Computed values

r2SCAN energies of spin-polarised determinants gives the −1 charge state of NV in diamond at a lattice strain of (+1.25, +1.25, 0)% a zero-spin state above the triplet of 0.28 eV.

r2SCAN+rVV10 gives demicheleite-(Cl) (BiSCl) [Pnma] a net magnetic moment of 0.0 μB/atom.

GGA-PBE gives VW [P4/nmm] a formation energy of -0.1 eV/atom.

PBE gives InP on Ga3InAs4 at +0.25% strain, cation first (remark: positive if it keeps its carrier in the second material) a valence band offset of 0.305 eV and a conduction band offset of 0.339 eV.

r2SCAN meta-GGA gives W9ZnC8 [P-6m2] a net magnetic moment of 0.0 μB/atom.

r2SCAN gives 4H-SiC, doped with 10^18.4 cm⁻³ Al, grown at 1650 °C with anion share 1 (remark: in holes, at the solubility limit) a log10 of the doping limit per cm³ of 19.62.

r2SCAN meta-GGA gives a La2RhSi2(20-1) slab [C2/m] a surface energy of 0.7 J/m2.

r2SCAN+rVV10 predicts that AcPd2Pb [Pmma] has a net magnetic moment of 0.0 μB/atom.